a-GaZnO (Ga:Zn = 5:1), O atom (bonded to 3 Ga and 1 Zn at 1.95 to 2.25 Å), defect-free, melt-quenched sample 1
functional: HSE06 on r2SCAN geometries
remark: such values missed their lab check; a learned potential made the glass; the sign means little, as η is near 1
quadrupole coupling C_Q of ¹⁷O: -2.78 MHz

Rh2Si in Pnma, (100) slab, outer planes as cut: Si/Rh/Rh/Rh at depths of 0.0/0.3/1.1/1.3 Å, axes: 5.5 × 3.9 × 7.4 Å
functional: RPBE//rev-vdW-DF2
remark: not checked against measurements
surface energy: 2.03 J/m²

a-InGaZnO (In:Ga:Zn = 1:3:2), O atom (bonded to 2 Ga and 2 Zn; 2.54 Å from the defect) at an O vacancy holding one H (charge -1; as H on metal; the missing O was bonded to 3 Ga and 1 Zn; nearest metals Ga at 2.0 Å, Ga at 2.2 Å, Ga at 2.4 Å, Zn at 2.4 Å and Ga at 3.0 Å)
functional: HSE06 on r2SCAN geometries
remark: such values missed their lab check; a learned potential made the glass; it may ionize in a larger cell; metals trap two of the electrons, and in HSE06 such forms are almost never as stable as charge +1; includes a lasting rearrangement of the glass
quadrupole coupling C_Q of ¹⁷O: 4.53 MHz

the gas-phase dissociative ionization e⁻ + SnOCl → SnCl + O⁺ + 2 e⁻
functional: r2SCAN-D4//ωB97X-D3(BJ)
remark: not checked against measurements
thermochemical threshold energy at 0 K: 17.26 eV

(0001) surface of LaF3, ligand transfer F* + SiCl2(CH3)2 → Cl* + SiFCl(CH3)2, which hands Cl to a top La atom (originally bonded to 9 F), 1.33 nm² supercell
functional: transition-state theory on RPBE//r2SCAN+rVV10
remark: r2SCAN+rVV10 missed its lab check on barriers; other bonds change too
log10 of the rate of crossing the barrier in s⁻¹ (from the gas at 1 Torr, per free site, 150 °C): -14.0
log10 of the rate of crossing the barrier in s⁻¹ (from the gas at 1 Torr, per free site, 250 °C): -11.2
log10 of the rate of crossing the barrier in s⁻¹ (from the gas at 1 Torr, per free site, 350 °C): -9.2

reaction Ru(EtCp)(dmpd)* → Ru(dmpd)* + (EtCp)* on Ru(0001) precovered with 3.8 NH per nm², 1.59 nm² cell, dmpd: 2,4-dimethylpentadienyl
functional: rev-vdW-DF2
remark: this method missed its lab check on clean surfaces' barriers; any barrier to entering the layer is left out; the saddle is mainly another motion than the bond's breaking
energy of the transition state relative to the gas-phase reactant: 0.23 eV

C adatom on free-standing monolayer 2H-WS2
functional: dielectric-dependent range-separated hybrid r2SCAN
remark: the same atoms are lower as another defect; such values missed their lab check
transition level above valence band (0/-1): 2.61 eV
transition level below conduction band (0/-1): 0.32 eV
transition level relative to the vacuum level (0/-1): -3.82 eV

a single Ta adatom on bare TiN(111), ending in Ti
functional: rev-vdW-DF2
distance to the nearest Ti atom (at the easiest hop's saddle): 2.56 Å
height above the clean surface's outermost atom (at the easiest hop's saddle): 2.00 Å
Bader charge (at the easiest hop's saddle): -0.62 e
magnitude of its Hirshfeld spin moment (at the easiest hop's saddle): 1.54 μB

low-density a-InGaZnO4 model with ρ = 4.75 g·cm⁻³, O atom (bonded to 3 In and 1 Zn; 3.38 Å from the defect) at an O vacancy holding one H (charge +1; as H on metal; the missing O was bonded to 1 In, 1 Ga and 1 Zn; nearest metals Zn at 1.8 Å, Ga at 2.2 Å, In at 2.2 Å, Ga at 3.2 Å and Zn at 3.7 Å)
functional: HSE06 on r2SCAN geometries
remark: such values missed their lab check; a learned potential made the glass
quadrupole coupling C_Q of ¹⁷O: 2.50 MHz

amorphous In2O3, O atom (bonded to 3 In; 3.92 Å from the defect) at interstitial H (charge -1; as a hydroxyl; nearest metals In at 2.6 Å, In at 2.6 Å, In at 2.8 Å, In at 2.9 Å and In at 3.0 Å)
functional: r²SCAN
remark: not checked against measurements; a learned potential made the glass; it may ionize in a larger cell; metals trap two of the electrons, and in HSE06 such forms are almost never as stable as charge +1; includes a lasting rearrangement of the glass; without the cell's charged background, about 0.2 eV higher per unit of positive charge; with the core hole its sign may differ
initial-state O 1s binding-energy shift (relative to its element's mean in the defect-free film): -0.38 eV
initial-state O 1s binding-energy shift (relative to the same atom without the defect): 0.22 eV

polar orthorhombic (Pca21) Hf0.5Zr0.5O2 with Pb on 9.38% of the cation sites and compensating vacancies on 4.69% of the O sites, stress-free, one quasi-random Zr15Hf14Pb3O61 cell, uniform polarization reversal with oxygen crossing the cation planes, through Pbcm
functional: r²SCAN
remark: not checked against measurements
switching barrier: 127.8 meV per formula unit
energy of the reversed state relative to the start, with the dopants left in place: 2.6 meV per formula unit
spontaneous polarization (half the charge switched along c): 63.8 μC/cm²

CH3NCCH2 on the Si-terminated IrSi(011) surface (axes b < a < c)
functional: RPBE//rev-vdW-DF2
remark: the same calculation in rev-vdW-DF2 missed its lab check
adsorption energy (negative if bound): -1.62 eV
formation energy (against CH4(g), NH3(g) and H2(g)): 3.75 eV

Ta,N-codoped polar orthorhombic HfO2 (Pca2₁) with Ta on 12.5% of cation sites and N on 6.25% of anion sites, zero external stress, random alloy modelled by one Hf28Ta4O60N4 SQS
functional: HSE06
remark: not checked against measurements
theoretical band gap (counting any defect levels): 4.51 eV

aqueous cleavage of the Si-C bond of Si(OH)3-CH2NH2 (a cluster model of a low-k film, as made or after a plasma) by HF2⁻, associative attack at 1 molar etchant, with 3 more water molecules included explicitly
functional: DLPNO-CCSD(T)/CBS//B3LYP-D4 plus ωB97M-V/SMD solvation
remark: this method missed its lab check
Gibbs energy of the reactant complex relative to the separated reactants (25 °C): -16.0 kJ/mol
Gibbs energy of the first transition state relative to the separated reactants (Si-F forms, 25 °C): 11.6 kJ/mol
Gibbs energy of the intermediate relative to the separated reactants (adduct, 25 °C): -7.3 kJ/mol
Gibbs energy of the second transition state relative to the separated reactants (Si-C breaks and H transfer, 25 °C): 89.5 kJ/mol
Gibbs energy of the product complex relative to the separated reactants (25 °C): -125.3 kJ/mol

AsLuPt in P63/mmc, relaxed using the r2SCAN functional
functional: HSE06
product ρλ of resistivity and mean free path (constant mean free path, along a): 45.1 ×10⁻¹⁶ Ω m²
product ρλ of resistivity and mean free path (constant mean free path, along c): 17.4 ×10⁻¹⁶ Ω m²
product ρλ of resistivity and mean free path (constant mean free path, from the conductivity's mean over directions): 29.4 ×10⁻¹⁶ Ω m²

P(CH3)3 adsorbed on Al-terminated θ-CuAl2(001)
functional: rev-vdW-DF2
remark: this method missed its lab check on binding energies
harmonic free energy of adsorption at 10 Pa (200 °C): 0.04 eV
harmonic free energy of adsorption at 10 Pa (300 °C): 0.28 eV
harmonic free energy of adsorption at 10 Pa (400 °C): 0.52 eV